{"compound": "ordered Hf0.5Ti0.5S2", "space_group": "C2/m", "system": "atomically thin sheet, 1L", "method": "r2SCAN+rVV10", "formation energy [eV per atom]": -1.65}
{"compound": "SrCF", "space_group": "C2/m", "method": "r2SCAN+rVV10", "formation energy [eV per atom]": -2.23}
{"compound": "BiSn5Se6", "space_group": "C2/m", "method": "DFT-PBEsol", "formation energy [eV per atom]": -0.40}
{"compound": "Sn2CdPbTe3Se", "space_group": "Pmmm", "method": "PET-OMat-S (machine-learned potential)", "formation energy [eV per atom]": -0.35}
{"compound": "CsPS3", "space_group": "Immm", "method": "PET-MAD-S 1.6 (machine-learned potential)", "formation energy [eV per atom]": -0.88}
{"compound": "ordered Ta0.75Nb0.25AsSe", "space_group": "C2", "method": "DFT-r2SCAN", "formation energy [eV per atom]": -0.64}
{"compound": "Sn2Co", "space_group": "I4/mcm", "method": "MACE-MPA-0 (machine-learned potential)", "formation energy [eV per atom]": -0.07}
{"compound": "PtHf6Te2", "space_group": "P-62m", "method": "OFR2", "remark": "doubtful: it includes the strain energy of another functional's geometry", "formation energy [eV per atom]": -0.61}
{"compound": "Al2Co2Ti", "space_group": "R3m", "method": "DFT (LDA)", "remark": "doubtful: it includes the strain energy of another functional's geometry", "formation energy [eV per atom]": -0.17}
{"compound": "ordered Hf0.25Zr0.25Ti0.5Se2", "space_group": "C2/m", "system": "atomically thin sheet, 1L", "method": "MS-PBEl", "remark": "doubtful: it includes the strain energy of another functional's geometry", "formation energy [eV per atom]": -1.25}
{"compound": "Rh5SrP2", "space_group": "Immm", "method": "PET-OMat-S (machine-learned potential)", "formation energy [eV per atom]": -0.70}
{"compound": "Zr4AsS5", "space_group": "C2/m", "method": "DFT (LDA)", "remark": "doubtful: it includes the strain energy of another functional's geometry", "formation energy [eV per atom]": -1.66}